Within HSE06 ΔSCF on r2SCAN+rVV10 geometries, a C atom (in C2H6N; bonded to 3 H and N; one of 2 alike) of the adsorbed product of the step SiH(NMe2)3 → SiH(NMe2)2* + NMe2* on bare wurtzite ZnO(10-10) (coverage 0.75 per nm²) (remark: not checked against measurements; the product may have lower forms) is found to have a C 1s core-electron binding energy shift (ΔCEBE) from C attached to 3 H and one N in gaseous (Me2N)3SiH of -1.00 eV. Within HSE06 ΔSCF on r2SCAN+rVV10 geometries, a C atom (bonded to H and 2 N; C-N 1.32 to 1.33 Å) of intact adsorbed 1,2,4-triazole on F-terminated amorphous SiO2 (4.1 F nm⁻²) (at a coverage of 0.69/nm²) (remark: not checked against measurements; one small patch, and a learned potential made the glass; the surface is metastable, as it has a lower form) is found to have a core-level C 1s binding-energy shift (relative to C bonded to H and 2 N in gaseous triazole, 1.32 and 1.34 Å from its heavy neighbours) of 0.96 eV. Within PBEsol ΔSCF on r2SCAN+rVV10 geometries, a C atom (bonded to 2 H, C and Al; one of 2 alike) of intact adsorbed AlEt3 on bare GaAs(110) (coverage 0.74 per nm²) (remark: not checked against measurements; partly dissociated, with a bond stretched by over 18%) is found to have a C 1s CLS (ref. C bonded to 2 H, C and Al in AlEt3 gas) of -0.86 eV. Within PBEsol ΔSCF on r2SCAN+rVV10 geometries, a C atom (in C10H10Hf; bonded to H, 2 C and Hf, and to W of the surface) of reacted HfCp2Me2 (split into C10H10Hf (on W) and 2 × CH3 (on W)) on pristine tungsten (110) substrate (at a coverage of 0.88/nm²) (remark: not checked against measurements; other products may be lower) is found to have a core-level C 1s binding-energy shift (relative to C bonded to H, 2 C and Hf in gaseous HfCp2Me2, after adding the adsorbate-free surface's work function) of -0.61 eV. Within PBEsol ΔSCF on r2SCAN+rVV10 geometries, a C atom (bonded to 2 H, N and C) of intact adsorbed BuNH2 on hydroxylated anatase TiO2(001), with 4.7 terminal OH per nm² (coverage 0.78 per nm²) (remark: not checked against measurements; the real surface's full reconstruction is left out; at best metastable, as a reacted form is lower) is found to have a core-level C 1s binding-energy shift (relative to C bonded to 2 H, N and C in gaseous BuNH2) of 0.07 eV. A C atom (in C5HF6O2; bonded to H and 2 C) of reacted hexafluoroacetylacetone (enol) (split into C5HF6O2 (on In) and H (on O)) on hydroxyl-terminated bixbyite In2O3(111) with 3.4 bridging OH groups per square nanometer (at a coverage of 0.56/nm²) was studied in PBEsol ΔSCF on r2SCAN+rVV10 geometries (remark: not checked against measurements; other products may be lower), where its C 1s core-level shift relative to C bonded to H and 2 C in gas-phase Hhfac equals -2.48 eV. A C atom (in C6H14O2Ti; bonded to H, O and 2 C; C-O 1.45 Å, C-C 1.52 Å) of the adsorbed product of the step O-H* + O-Ti(OiPr)3* → (O)2Ti(OiPr)2* + iPrOH (earlier: Ti(OiPr)4 binds at O-H and loses OiPr as iPrOH) on hydroxylated monoclinic HfO2(-111) surface (2.3 terminal OH/nm², 2.3 bridging OH/nm²) (at a coverage of 0.76/nm²) was studied in HSE06 ΔSCF on r2SCAN+rVV10 geometries (remark: not checked against measurements; the product may have lower forms), where its core-level C 1s binding-energy shift (relative to C bonded to H, O and 2 C in gaseous Ti(OiPr)4) equals -0.91 eV. A C atom (in C2H5Zn; bonded to 2 H, C and Zn) of the adsorbed product of the step O-H* + ZnEt2 → O-ZnEt* + C2H6 on hydroxylated bixbyite Y2O3(111), with 3.1 bridging OH per nm² (coverage 0.52 per nm²) was studied in HSE06 ΔSCF on r2SCAN+rVV10 geometries (remark: not checked against measurements; the product may have lower forms), where its C 1s BE shift from C bonded to 2 H, C and Zn in gaseous ZnEt2 equals -1.42 eV. A C atom (bonded to 2 H and 2 C; one of 2 alike) of intact adsorbed (1,3-cyclohexadiene)(methylcyclopentadienyl)iridium on Ir(111)-(2×2) with 0.25 ML of O in fcc sites (at a coverage of 0.98/nm²) was studied in PBEsol ΔSCF on r2SCAN+rVV10 geometries (remark: not checked against measurements; partly dissociated, with a bond stretched by over 18%; a bond of the surface opens), where its core-level C 1s binding-energy shift (relative to C bonded to 2 H and 2 C in gaseous Ir(MeCp)(chd), after adding the adsorbate-free surface's work function) equals 0.75 eV. A C atom (bonded to 1 P at 1.80 Å and 3 Si at 1.91 to 1.92 Å; bonded to the added P; 1.4 Å into the 4H-SiC from the interface at the Si face (0001) of 4H-SiC) at a Si dangling bond (backed by three C) with P in place of the Si (charge +1; spin moment 1 μB; 0.9 Å into the 4H-SiC from the interface at the Si face (0001) of 4H-SiC) in a stack of SiO2 on the {0001} faces of 4H-SiC was studied in HSE06 ΔSCF (remark: atoms' shifts narrowly missed their lab check; one small model of the interface; the mean of any spin-split line), where its C 1s binding energy shift with respect to the average in the interior of defect-free 4H-SiC equals 1.34 eV. Within RPBE ΔSCF on r2SCAN+rVV10 geometries, a C atom (bonded to 2 H, N and C; one of 2 alike) of intact adsorbed SiH3(NEt2) on pristine molybdenum (110) substrate (at a coverage of 0.89/nm²) (remark: not checked against measurements; at best metastable, as a reacted form is lower) is found to have a core-level C 1s binding-energy shift (relative to C bonded to 2 H, N and C in gaseous SiH3(NEt2), after adding the adsorbate-free surface's work function) of -1.37 eV. Within r2SCAN ΔSCF on r2SCAN+rVV10 geometries, a C atom (in a molecule with no bond to the surface; bonded to 2 H, N and C; one of 4 alike) of intact adsorbed Zr(NEtMe)4 on β-Si3N4(0001) with 6.0 NH2 and 6.0 NH per nm² (coverage 0.67 per nm²) (remark: not checked against measurements) is found to have a C 1s core-electron binding-energy shift referenced to the C with 2 H, N and C neighbours in gas-phase TEMAZr of -0.59 eV, an initial-state part of the C 1s shift (relative to C bonded to 2 H, N and C in gaseous Zr(NEtMe)4) of 0.20 eV and a final-state (screening) part of the C 1s shift (relative to C bonded to 2 H, N and C in gaseous Zr(NEtMe)4) of -0.79 eV. A C atom (bonded to H and 2 C, and to Si of the surface; one of 2 alike) of intact adsorbed aniline on adsorbate-free 4H-SiC(11-20) surface (at a coverage of 0.93/nm²) was studied in r2SCAN ΔSCF on r2SCAN+rVV10 geometries (remark: not checked against measurements), where its ΔEB C 1s vs. gas-phase aniline C bonded to H and 2 C, mean over 2 such atoms equals -0.35 eV, its initial-state part of the C 1s shift (relative to C bonded to H and 2 C in gaseous aniline, a mean over 2 such atoms) equals 1.28 eV and its final-state (screening) part of the C 1s shift (relative to C bonded to H and 2 C in gaseous aniline, a mean over 2 such atoms) equals -1.63 eV. Within PBEsol ΔSCF on r2SCAN+rVV10 geometries, a C atom (in C5H8N2; bonded to 2 N, and to O of the surface) of reacted 1,3-dimethylimidazol-2-ylidene (turned into C5H8N2O (with O from the slab, with no bond to the surface)) on clean Cu2O(111) surface (at a coverage of 0.81/nm²) (remark: not checked against measurements; another termination may be more stable; the surface is metastable, as it has a lower form; includes a rearrangement of the slab; other products may be lower; less sure, as electrons probably drifted into a level that the hole pulls down) is found to have a core-level C 1s binding-energy shift relative to C bonded to 2 N in gaseous IMe of 3.39 eV. A C atom (in C2H5; bonded to 2 H and C, and to Si of the surface) of reacted GaEt3 (split into C4H10Ga (on Ge) and C2H5 (on Si)) on adsorbate-free (100) surface of Si0.5Ge0.5 with p(2×2)-ordered tilted dimers (at a coverage of 0.82/nm²) was studied in PBEsol ΔSCF on r2SCAN+rVV10 geometries (remark: not checked against measurements; one random arrangement of the alloy; other products may be lower), where its carbon 1s core-level binding energy shift relative to C with 2 H, C and Ga neighbours in gaseous triethylgallium equals -0.73 eV. Within PBEsol ΔSCF on r2SCAN+rVV10 geometries, a C atom (in C4H10AlO; bonded to H, O and 2 C) of reacted AlMe2(OiPr) (split into C4H10AlClO (with Cl from the slab, with no bond to the surface) and CH3 (on Si)) on Si(111) with a full monolayer of Cl, one bound to each top Si atom (at a coverage of 0.87/nm²) (remark: not checked against measurements; other products may be lower) is found to have a chemical shift of the C 1s binding energy against C with H, O and 2 C neighbours in a free dimethylaluminium isopropoxide (DMAI) molecule of -0.75 eV. A C atom (bonded to 3 H and C; 3.2 Å above the adsorbate-free surface's top heavy atom; one of 5 alike) of intact adsorbed W(NtBu)2(NMe2)2 on bare TiSi2 (001) substrate (C54 phase) (at a coverage of 0.64/nm²) was studied in r2SCAN ΔSCF on r2SCAN+rVV10 geometries (remark: not checked against measurements; the thin slab distorts; the surface is metastable, as it has a lower form; partly dissociated, with a bond stretched by over 18%; a bond of the surface opens), where its core-level C 1s binding-energy shift (relative to C bonded to 3 H and C in gaseous W(NtBu)2(NMe2)2, after adding the adsorbate-free surface's work function) equals -1.65 eV, its initial-state part of the C 1s shift (relative to C bonded to 3 H and C in gaseous W(NtBu)2(NMe2)2, after adding the adsorbate-free surface's work function) equals 0.13 eV and its final-state (screening) part of the C 1s shift (relative to C bonded to 3 H and C in gaseous W(NtBu)2(NMe2)2, after adding the adsorbate-free surface's work function) equals -1.78 eV. A C atom (bonded to 3 H and C) of intact adsorbed BuPO3H2 on pristine ruthenium (0001) substrate (at a coverage of 0.63/nm²) was studied in RPBE ΔSCF on r2SCAN+rVV10 geometries (remark: not checked against measurements), where its core-level C 1s binding-energy shift (relative to C bonded to 3 H and C in gaseous BuPO3H2, after adding the adsorbate-free surface's work function) equals -1.42 eV. A C atom (in C6H18HfN3; bonded to 3 H and N; C-N 1.44 Å) of the adsorbed product of the step Hf(NMe2)4 → Hf(NMe2)3* + NMe2* on pristine tantalum (110) substrate (at a coverage of 0.81/nm²) was studied in r2SCAN ΔSCF on r2SCAN+rVV10 geometries (remark: not checked against measurements; the product may have lower forms; the hole is probably overscreened in this small cell; a charge-transfer final state, so the main line may lie higher), where its core-level C 1s binding-energy shift (relative to C bonded to 3 H and N in gaseous Hf(NMe2)4, a mean over 8 such atoms, after adding the adsorbate-free surface's work function) equals -0.24 eV and its final-state (screening) part of the C 1s shift (relative to C bonded to 3 H and N in gaseous Hf(NMe2)4, a mean over 8 such atoms, after adding the adsorbate-free surface's work function) equals -1.69 eV. Within HSE06 ΔSCF on r2SCAN+rVV10 geometries, a C atom (in C4H12N2Ti; bonded to 3 H and N; one of 4 alike) of the adsorbed product of the step O-H* + O-Ti(NMe2)3* → (O)2Ti(NMe2)2* + HNMe2 (earlier: Ti(NMe2)4 binds at O-H and loses NMe2 as HNMe2) on amorphous Ta2O5 with 4.7 OH per nm² (coverage 0.79 per nm²) (remark: not checked against measurements; one small patch, and a learned potential made the glass; the surface is metastable, as it has a lower form; the product may have lower forms) is found to have a core-level C 1s binding-energy shift relative to C bonded to 3 H and N in gaseous Ti(NMe2)4, a mean over 8 such atoms of -0.84 eV. Within r2SCAN ΔSCF on r2SCAN+rVV10 geometries, a C atom (in CH3; bonded to 3 H, and to Pt of the surface) of the adsorbed product of the step OMe* → O* + CH3* (earlier: OMe is adsorbed alone) on pristine platinum (111) substrate (at a coverage of 0.94/nm²) (remark: not checked against measurements; the program warned about the relaxation's electronic state; the product may have lower forms) is found to have a core-level C 1s binding-energy shift (relative to C bonded to 3 H and O in gaseous MeOH, after adding the adsorbate-free surface's work function) of -3.73 eV, an initial-state part of the C 1s shift (relative to C bonded to 3 H and O in gaseous MeOH, after adding the adsorbate-free surface's work function) of 0.14 eV and a final-state (screening) part of the C 1s shift (relative to C bonded to 3 H and O in gaseous MeOH, after adding the adsorbate-free surface's work function) of -3.87 eV. Within r2SCAN ΔSCF on r2SCAN+rVV10 geometries, a C atom (bonded to 3 H and Pt, and to Ru of the surface) of intact adsorbed Pt(MeCp)Me3 on clean RuAl(110) surface (at a coverage of 1.00/nm²) (remark: not checked against measurements; partly dissociated, with a bond stretched by over 18%; at best metastable, as a reacted form is lower) is found to have a C 1s BE shift (adsorbate-free surface WF added, ref. C bonded to 3 H and Pt in MeCpPtMe3 gas) of -0.90 eV and a final-state (screening) part of the C 1s shift (relative to C bonded to 3 H and Pt in gaseous Pt(MeCp)Me3, after adding the adsorbate-free surface's work function) of -2.75 eV. Within PBEsol ΔSCF on r2SCAN+rVV10 geometries, a C atom (bonded to H and 2 C, and to Al of the surface) of intact adsorbed MgCp2 on F-terminated amorphous Al2O3 (7.2 F nm⁻²) (at a coverage of 0.90/nm²) (remark: not checked against measurements; one small patch, and a learned potential made the glass; the surface is metastable, as it has a lower form; partly dissociated, with a bond stretched by over 18%; a bond of the surface opens) is found to have a C 1s binding energy shift relative to C bonded to H, 2 C and Mg in gas-phase MgCp2 of 0.82 eV. A C atom (in C12H10Co2O6; bonded to 3 C and Co) of reacted dicobalt hexacarbonyl tert-butylacetylene (rearranged) on hydroxylated monoclinic ZrO2(-111) surface (4.5 bridging OH/nm²) (at a coverage of 0.75/nm²) was studied in HSE06 ΔSCF on r2SCAN+rVV10 geometries (remark: not checked against measurements; other products may be lower), where its core-level C 1s binding-energy shift (relative to C bonded to 2 C and 2 Co in gaseous CCTBA) equals -0.47 eV.